1. half-Heusler MnPtSn in F-43m, cubic: PBEsol Θ_D (elastic) 209.7 K
2. MgCl₂, nanosheet: HSE06 calculated band gap 7.49 eV
3. Sr2CoAuIn4 in Amm2: HISS cell volume per atom 24.5 Å³/atom
4. Sr3HfSnO7 in I4mm: r²SCAN conduction-band effective mass 0.45 mₑ
5. ordered Sn₀.₆₂₅Ge₀.₃₇₅O in P4mm, tetragonal, +2.4% biaxial strain in the (001) plane: rev-vdW-DF2 conduction-band effective mass 0.29 mₑ
6. InGa₃PSb₃ in Amm2, orthorhombic: rSCAN energy at which optical absorption first reaches 10 per micrometre 1.616 eV, reflectivity R(λ = 589 nm) 41.30 %, 589 nm refractive index 4.261, 193 nm refractive index 0.916, 193 nm extinction coefficient 2.394
7. Pb₇SiC₄ in P3m1, trigonal: HSE06 (remark: doubtful: it includes the strain energy of another functional's geometry) E_form 0.90 eV atom⁻¹
8. Cd₂SnS₂Te in P-3m1, trigonal, on the lattice of Pb2SnS2Te: PBEsol DOS within ~0.2 eV of E_F 0.154 states/eV per atom